crystal; symmetry; theory; result
SrMoAsO6; P312; r2SCAN+U; "electron mass (in the ab plane) 4.3 m_e; electron mass (along c) 40 m_e"
Cu2ScGaO4; P-3m1; r2SCAN; "electron mass (in the ab plane) 0.49 m_e; electron mass (along c) 0.59 m_e"
LiInZrS4; Imma; r2SCAN; "electron mass (along b) 0.50 m_e; electron mass (along c) 0.52 m_e; electron mass (along a) 0.52 m_e"
SrLaCuGaO5; Cc; r2SCAN; "electron mass (along c) 0.83 m_e; electron mass (along b) 0.87 m_e"
Ba2YCu3O6F; Pmmm; r2SCAN; "electron mass (along a) 0.52 m_e; electron mass (along b) 0.90 m_e; electron mass (along c) 9.1 m_e"
Li4SiO4 (tetralithium silicate); Cmcm; r2SCAN; "electron mass (along a) 0.59 m_e; electron mass (along b) 0.64 m_e; electron mass (along c) 0.69 m_e"
Hf2N2S; P-3m1; r2SCAN; "electron mass (in the ab plane) 0.37 m_e; electron mass (along c) 0.78 m_e"
RbNiPO4; R-3; r2SCAN+U; electron mass (in the ab plane) 17 m_e
Rb3Au2I; I4/mmm; r2SCAN; "electron mass (in the ab plane) 0.41 m_e; electron mass (along c) 2.4 m_e"
Sr3MgPtO6; R-3c; r2SCAN; "electron mass (in the ab plane) 8.9 m_e; electron mass (along c) 6.7 m_e"
CsSnS3; P-1; r2SCAN+rVV10; "electron mass (at 20° from c) 0.44 m_e; electron mass (at 9° from a) 1.1 m_e; electron mass (at 11° from the normal to the ac plane) 3.2 m_e"
InAlO3; P63/mmc; r2SCAN; "electron mass (in the ab plane) 0.30 m_e; electron mass (along c) 0.31 m_e"